Calculated properties

Calculations on Cs2LiBi (space group Cmcm) with DFT-HSE06 yield a computed bandgap energy of 1.11 eV.